First-principles data

compound & symmetry & system & functional & result \\
\hline
CdGaSbTe & R3m, no. 160 & - & Boltzmann equation in the hybrid HSE06 & relative coherence contribution to the lattice thermal conductivity at 300 K (BTE, HSE06) 0.42 %; lattice thermal conductivity anisotropy ratio κ$_{max}$/κ$_{min}$ at 300 K (BTE, HSE06) 1.30; κ$_{L}$ along the lowest-κ direction at 300 K (HSE06, BTE) 6.79 W/(m K); mean ratio of phonon linewidth to phonon frequency at 300 K from the Boltzmann equation with HSE06 force constants 0.97 %; average lattice thermal conductivity at 300 K (HSE06) 8.16 W/(m K) \\
SbSc$_{6}$Se$_{5}$ & C2/m, no. 12 & - & r2SCAN, intrinsic part, bands filled at 300 K & SHC for spin along the spin-current direction (r2SCAN) 47 ħ/e S/cm; spin Hall conductivity (r2SCAN) -13 ħ/e S/cm \\
As$_{2}$Pb$_{3}$ & R-3m, no. 166 & - & Allen and Dynes's formula (on r2SCAN's linear response, with PBEsol's spin-orbit correction) & anisotropic Eliashberg Tc with the r2SCAN functional (incl. SOC correction, if any) 0.8 K; superconducting transition temperature from isotropic Eliashberg theory 0.8 K; r2SCAN superconducting coherence length in the clean limit, including any spin-orbit correction 549 nm \\
Al$_{2}$CuLiTe$_{4}$ & I-4, no. 82 & - & AMSET without the carriers' screening of phonons (r2SCAN's bands fitted to HSE06's, with spin-orbit coupling) & μ$_{p}$ at 300 K from AMSET 109 cm² V⁻¹ s⁻¹; p-type PF_max (AMSET, 300 K) 9.4 μW/(cm K²); Seebeck coefficient calculated with AMSET at 300 K and a hole concentration of 10¹⁹ cm⁻³ 264 μV K⁻¹; ZT_max (p-type, T = 300 K, κ$_{ph}$ assumed) 0.21; second-best-axis μ$_{p}$ at 300 K computed with AMSET 96 cm² V⁻¹ s⁻¹; polar optical phonon scattering rate of holes in the pure crystal at 300 K 25.6 per ps \\
Ca$_{3}$SnTe$_{4}$ & P4/mmm, no. 123 & - & PBEsol, with HSE06's band energies & share of electron resistivity from LA and TA phonon scattering (nearest 5%) 0.00 %; electron transport relaxation time τ$_{e}$ 12 fs; electron mobility along the highest-mobility axis (full matrix elements) 230 cm² V⁻¹ s⁻¹; magnitude of the Seebeck coefficient at an electron concentration of 10¹⁸ cm⁻³ in that model 360 μV K⁻¹; conduction-band density-of-states mass from the HSE06 band structure 0.41 m_0; acoustic-phonon contribution to the hole resistivity, to the nearest 5% 5 % \\
Be$_{2}$Te$_{3}$Zn & Cc, no. 9 & - & r2SCAN+rVV10 & average sound velocity v$_{m}$ 2.85 km/s; max. P-wave velocity V$_{P}$ over all directions 4.72 km/s; slowest speed of sound in any crystal direction 2.16 km/s; polycrystalline acoustic impedance 23.7 MRayl; Cahill minimum thermal conductivity κ$_{min}$ at 300 K 0.60 W/(m K) \\
CaFeLaO$_{6}$Ta & Pc, no. 7 & - & r2SCAN+U, with HSE06's ε∞ & low-frequency dielectric constant 24.6 \\
Ga$_{4}$HgSb$_{4}$Te & R3m, no. 160 & - & DFT (r2SCAN) & lattice thermal conductivity κ$_{a}$ at 300 K from r2SCAN BTE calculations 4.81 W/(m K); component of the lattice thermal conductivity tensor along b at 300 K (DFT-r2SCAN, BTE) 4.81 W/(m K); phonon thermal conductivity along the c axis at 300 K from r2SCAN Boltzmann transport calculations 1.30 W/(m K); phonon MFP at 50% of cumulative κ$_{L}$ at 300 K from the Boltzmann transport equation with r2SCAN 29.1 nm; isotope-pure κ$_{ph}$ at T = 300 K, averaged over directions (BTE, r2SCAN) 3.69 W/(m K); four-phonon contribution to the total scattering rate of heat-carrying phonons at 300 K (BTE, r2SCAN) 22.4 % \\
Fe$_{2}$GeSi & P4/mmm, no. 123 & - & DFT (r2SCAN) & density 8.08 g cm⁻³; energy relative to competing phases 231 meV atom⁻¹; cohesive energy E$_{c}$ 4.42 eV/atom; electronic density of states at the Fermi level N(E$_{F}$) 0.11 per eV per atom \\
GeHf$_{3}$O$_{8}$ & I-42m, no. 121 & - & r2SCAN, of the electrons alone, at long wavelengths & refr. index 2.126; optical birefringence 0.078 \\
Mn6AlSi & C2/m & wavelength: 633, thickness: 10 & DFT (r2SCAN) & average 400–700 nm optical absorption per particle volume for a small spherical nanoparticle in water 13.6 μm² per μm³; average 700–1350 nm optical absorption per particle volume for a small spherical nanoparticle in water 4.2 μm² per μm³; ⟨ε$_{2}$^inter⟩ (λ = 800–2500 nm) 39.8 \\
GeSi$_{3}$Zr$_{2}$ & Pmmn, no. 59 & - & DFT (r2SCAN) & cell volume per atom 17.1 Å³ per atom \\
Cd$_{4}$SeTe$_{3}$ & Pmm2, no. 25 & - & an optimally tuned hybrid (PBE-based, with a spin-orbit correction) & calculated band gap indirectness (E$_{dir}$ − E$_{g}$) from the optimally tuned hybrid 0.00 eV \\
Sb$_{2}$Tm$_{5}$ & Cmcm, no. 63 & (1 5 1) surface & r2SCAN+rVV10 & vacuum work function 3.54 eV \\
Ba$_{4}$I$_{3}$S & R-3m, no. 166 & - & DFT (r2SCAN) & magnetization M 0.00 μB/atom \\
LaOSn & P4/nmm, no. 129 & - & Ziman's formula (on r2SCAN's electron-phonon coupling, with PBEsol's spin-orbit correction) & d ln ρ$_{e}$-ph/dT at T = 300 K (r2SCAN, SOC-corrected where applicable) 0.343 % per K \\